CoTeI (P21/m), ultrathin sheet, 1-layer slab; r2SCAN+rVV10; mean nearest-neighbour distance 2.553 Å; separation of the outermost nuclei along the surface normal 3.022 Å; length of lattice vector a 3.732 Å; unit-cell edge length b 6.619 Å
CsCaMnCl6 (C2), (100) surface, 13.8 Å film; HSE06; mean nearest-neighbour distance 2.506 Å; slab thickness between the outermost nuclei 13.43 Å; shortest interatomic contact 2.214 Å
YCuS2 (P212121), (001) slab, film 6.2 angstroms in thickness; r2SCAN; mean nearest-neighbour distance 2.310 Å; slab thickness between the outermost nuclei 5.814 Å; shortest interatomic contact 2.191 Å
ordered Mg0.5Cd0.25Hg0.25Se (P3m1), (11-20) slab, film 10.7 angstroms in thickness; HSE06; mean nearest-neighbour distance 2.565 Å; slab thickness between the outermost nuclei 9.096 Å; shortest interatomic contact 2.478 Å
HfMoSi (P-62m), (10-10) slab, film 18.2 angstroms in thickness; r2SCAN; mean nearest-neighbour distance 2.594 Å; slab thickness between the outermost nuclei 16.70 Å; shortest interatomic contact 2.482 Å
Zn3SSe2 (Cc), (010) surface, 11.8 Å film; HSE06; mean nearest-neighbour distance 2.354 Å; slab thickness between the outermost nuclei 10.28 Å; shortest interatomic contact 2.272 Å
Fe2Pd8Au, (001) film, about 12 Å thick (on the ordered crystal's own axes), with Ni for the outermost Pd; PBEsol; mean nearest-neighbour distance 2.561 Å; separation of the outermost nuclei along the surface normal 10.70 Å; nearest-neighbor distance between a substituted site and the rest of the film 2.494 Å
Hg3ZnSe4 (I-42m), (100) surface, 15.0 Å film; r2SCAN; mean nearest-neighbour distance 2.495 Å; slab thickness between the outermost nuclei 15.48 Å; shortest interatomic contact 2.370 Å
CsAuTeSe2 (C2/c), (001) slab, film 7.3 angstroms in thickness; HSE06; mean nearest-neighbour distance 2.683 Å; slab thickness between the outermost nuclei 6.582 Å; shortest interatomic contact 2.411 Å
ordered ScOCl0.5Br0.5 (Pmm2), ultrathin sheet, 3-layer; HSE06+D3; mean nearest-neighbour distance 2.245 Å; separation of the outermost nuclei along the surface normal 23.02 Å; average spacing between adjacent layers 8.680 Å
WAl (P4/nmm), (101) slab, film 11.3 angstroms in thickness; r2SCAN; mean nearest-neighbour distance 2.635 Å; slab thickness between the outermost nuclei 10.14 Å; shortest interatomic contact 2.489 Å
BaSrZnP2 (Cmc21), (010) slab, film 8.3 angstroms in thickness; HSE06; mean nearest-neighbour distance 2.686 Å; slab thickness between the outermost nuclei 6.743 Å; shortest interatomic contact 2.386 Å